DFT (LDA) predicts that CrMnS2 (P4/mmm) has a theoretical bandgap of 0.0 eV.
rSCAN gives Rh2CuAl5 (Pm) a theoretical bandgap of 0.0 eV.
WC gives CuInSn2 (P-3m1, trigonal) (same cell size and shape as AuInSn2) a theoretical bandgap of 0.0 eV.
SCAN gives W2Ta2Se7Te (Pm, monoclinic) a theoretical bandgap of 0.0 eV.
GW (G0W0 from PBE) predicts that GaScN2 (P3m1) has a theoretical bandgap of 3.1 eV.
DFT (PBEsol) predicts that ZrMo5N6 (C2/m, monoclinic) ((001) plane strained biaxially by -0.8%) has a theoretical bandgap of 0.0 eV.
DFT (PBE) gives a 2D form of MnPTe3 a theoretical bandgap of 0.0 eV.
r²SCAN+D3(BJ)-ATM gives NaBaTiBiO6 (F-43m, cubic) (under 3 GPa) a theoretical bandgap of 1.4 eV.
DFT (r2SCAN) predicts that a 2D form of ZrSSe has a theoretical bandgap of 1.2 eV.
LAK predicts that WFePtNi (P4mm, tetragonal) has a theoretical bandgap of 0.0 eV.
DFT (r2SCAN) gives a sheet of Ti2S3Se (remark: doubtful: the gap is so narrow that the bands may be crossed or inverted) a theoretical bandgap of 0.0 eV.
HSE06@PBE predicts that PbHgSSe (R3m, rhombohedral) (under 1 GPa) has a theoretical bandgap of 0.9 eV.
DFT (LDA) gives ZnAuCu (Imma, orthorhombic) a theoretical bandgap of 0.0 eV.
HSE06@PBE gives Ga4N3P (P-6m2, hexagonal) a theoretical bandgap of 0.9 eV.
DFT (PBE) predicts that tantala (Ta2O5) (I4/mmm, tetragonal) has a theoretical bandgap of 1.5 eV. Measurements on Ta2O5 (phase not stated) find a band gap of 3.9 eV.
HSE06@PBE predicts that BaSrGa4Te8 (C2, monoclinic) (-0.75% strain applied along the [001] axis) has a theoretical bandgap of 0.7 eV.
DFT (PBEsol) predicts that HfMo2N3 (C2/m) (C2/m order with 33% unlike pairs) has a theoretical bandgap of 0.0 eV.
DFT (PBEsol) gives HfTi3Nb2N6 (P3m1, trigonal) a theoretical bandgap of 0.0 eV.
PBE+D3(BJ) gives WSTe (P-6m2) (remark: doubtful: the gap is so narrow that the bands may be crossed or inverted) a theoretical bandgap of 0.1 eV.
DFT (LDA) predicts that indium(III) sulfide (In2S3) (Cc, monoclinic) has a theoretical bandgap of 1.4 eV. In experiments on In2S3 (I41/amd), the band gap is 2.1 eV.
r²SCAN+rVV10 predicts that GeSi7C8 (P3m1) (+2% uniaxial strain along [0001], other dimensions held) has a theoretical bandgap of 2.2 eV.
BLYP gives CsPt2Se3 (R-3m, rhombohedral) (same cell size and shape as CsPt2S3) a theoretical bandgap of 0.9 eV.
LAK gives MgSc2O4 (I4/mmm, tetragonal) a theoretical bandgap of 3.0 eV.
r²SCAN+D3(BJ) gives filled skutterudite CaOs4Sb12 (Im-3) a theoretical bandgap of 0.0 eV.